the reaction RhCp(CO)2* → RhCp(CO)* + CO* on Rh(211) was studied in harmonic transition-state theory on optB88-vdW//rev-vdW-DF2 (remark: the same calculation in rev-vdW-DF2 missed its lab check on barriers; a lower path, on which other bonds change too, may exist; the barrier may be far too high, as the path may not begin at the reactant's lowest pose; it probably has a faster way to split), where its log10 of the reverse rate coefficient in s⁻¹ per surface site at 300 °C, for unit coverages of the reacting species equals 3.6 and its log10 of the reactive sticking probability at 300 °C equals 0.0.
the MoF₆ adsorption complex on clean Cu(111) (coverage 1.14 per nm², intact) was studied in rev-vdW-DF2, where its min. d(F–Cu), adsorbate F to surface Cu equals 2.15 Å.
Within HSE06-D3(BJ)//r2SCAN+rVV10, the etch step (*O)3SiF + HF(g) + HF(g) → (*O)2SiF2 + *OH + HF(g) (HF breaking the Si-O back bond, with a second HF as the proton's relay) on amorphous SiO2 with 1.4 free OH per nm² (at the Si that starts bonded to F at 1.58, O at 1.62, O at 1.64 and O at 1.66 Å, whose 1.66 Å bond breaks, 1.45 nm² cell) (remark: one patch of a glass that a learned potential made; one site of one small amorphous model; the surface is metastable, as it has a lower form) is found to have a lowest unoccupied orbital energy ε_LUMO of the slab relative to E_vac (post-step, any volatile product removed) of -2.11 eV.
Within HSE06, interstitial Fe in monoclinic HfO2 [P21/c] (charge +1, spin 3/2, about Ci symmetry, nucleus: Hf with 7 O at 2.04 to 2.24 Å, 3.8 Å from the atom with the most spin, mean of 2 alike) is found to have a spin-up minus spin-down electron count in the atom's Voronoi cell of 0.004 electrons and an atomic d spin population ρd (PAW sphere) of 0.003 electrons.
Within ωB97M-V/SMD//B3LYP-D4, the second transition state in the aqueous cleavage of the Si-O bond of Si(OH)2-O in the ring Si(OH)2O(SiH2O)2 (a cluster model of strained SiO2) by H3PO4 (3 further explicit waters, etchant at 1 mol/L, associative path; at this point: H transfer) is found to have a WBI of the Si–O bond to the leaving group of 0.59, an intrinsic atomic orbital partial charge on the central silicon atom of 1.88 e and a partial charge on the leaving oxygen from intrinsic atomic orbital analysis of -1.03 e.
Within PBE0-D3(BJ)//ωB97X-D3(BJ), the gas-phase dissociative ionization e⁻ + CHBrI → CHBr + I⁺ + 2 e⁻ (remark: not checked against measurements; a ground state's spin is unsure) is found to have a minimum energy thermochemically required for the reaction at 0 K of 13.05 eV.
one H substituting for O in amorphous Ga₂O₃ (charge -1, with H bonded to Ga at 1.67 Å, Ga at 1.89 Å, and 2.44 Å from the nearest O) was studied in r²SCAN (remark: a learned potential made the glass; this method's wavenumbers just missed their lab check), where its highest harmonic vibrational frequency of H equals 1513 cm-1 and its Bader charge of the hydrogen atom equals -0.49 e.
Within r²SCAN, H at an interstitial site in amorphous InGaZnO₄ formed by cooling at 270 K/ps (32 sampled sites that can trap electrons, Fermi level at the conduction band minimum) (remark: a learned potential made the glass) is found to have a fraction of sites with thermodynamically stable charge state +1 of 100 %.
Within PBE0-D3(BJ)//ωB97X-D3(BJ), the gas-phase dissociative electron attachment e⁻ + ZnMe(CH2Ph) → ZnMe + CH2Ph⁻ (remark: not checked against measurements) is found to have a minimum energy thermochemically required for the reaction at 0 K of 1.68 eV.
Within r2SCAN+rVV10, the reaction Cl* + SiH4 → H* + SiH3Cl on Si(100)-(2×1), with one Cl on each dimer atom (1.18 nm² cell) (remark: not checked against measurements; the gaseous product is hardly bound there) is found to have a final-state energy with products adsorbed, relative to reactants at infinite separation of 0.07 eV.
Within detailed balance with unit sticking on r2SCAN+rVV10//rev-vdW-DF2, BH₂N(C(CH₃)(NCH₃))(CH₃) adsorbed on the Ir(111) surface (remark: the same calculation in rev-vdW-DF2 missed its lab check on binding energies; a bond is so stretched that an adsorbate may be little more than its pieces; some starts fell apart, so it may be short-lived) is found to have a log10(k_des/s⁻¹) at 200 °C of -16.7, a log10(k_des/s⁻¹) at 300 °C of -10.1 and a log10(k_des/s⁻¹) at 400 °C of -5.6.
Within RPBE//r2SCAN+rVV10, the reaction In* + 3 F* + Hacac(g) → In vacancy + InF2(acac)(g) + HF(g) at a top In atom (originally bonded to 6 F) on InF₃(011̄2) slab (1.17 nm² cell) (remark: r2SCAN+rVV10 missed its lab check on which materials etch) is found to have an overall energy of reaction per atom etched of 2.71 eV.